AlB₃Sb₄ [C2/m] by PET-OMat-S (machine-learned potential) (remark: doubtful: it includes the strain energy of another functional's geometry) -> E_form 0.34 eV per atom
HfZrO₄ [P4̄m2], at p = 3 GPa by PBE0@PBE -> computed Eg 7.03 eV
Sr₄CoNbO₈ [Cmmm] by PBE+U -> computed k-mesh bandgap (can be wider than the actual bandgap, values under 0.1 eV given as 0) 1.74 eV
LaYO₃ [P3m1], (0001) biaxial strain, ε = +2% by DFT-PBEsol -> static dielectric constant 23.8; vs measured: LaYO3 (Pnma): static permittivity = 29 (film, La2O3 and Y2O3 combined 1:1)
TiCo2Ga [P4/mmm], on the lattice of TiCo2Al by DFT-PBEsol -> net magnetization 0.17 μ_B/atom; vs measured: unstrained TiCo2Ga (L2_1, Fm-3m): saturation moment per atom = 0.188 μB
GeSi₂N₄ [P2₁/m], at p = 5 GPa by GFN1-xTB (tight binding) -> average volume per atom 11.5 Å³/atom
CuPt-ordered InGaAs₂ by HSEsol -> computed Eg^dir 0.390 eV; vs measured: Ga0.5In0.5As (alloy, F-43m): band gap = 0.81 eV
FeTe [P4/nmm], fixed FeSe cell by rev-vdW-DF2 -> average nearest-neighbour interatomic distance 2.508 Å, average Te-site bond length (4 nearest neighbors) 2.508 Å
CdBeSeTe [P3m1] by PET-OMAD-S (machine-learned potential) -> E_form -0.34 eV per atom
Li₂H [P3̄m1] by DFT-PBE -> density of states N(E) averaged over approximately EF ± 0.2 eV 0.183 states/eV per atom, average vF 6.629 10⁵ m/s
PbSnPBi [R3m] by AM05 -> density of states N(E) averaged over approximately EF ± 0.2 eV 0.417 states/eV per atom, average vF 6.977 10⁵ m/s
Fe₄Ni [Fmmm] by WC -> net magnetization 1.98 μ_B/atom; vs measured: Fe0.8Ni0.2 (alloy): saturation moment per atom = 2.22 μB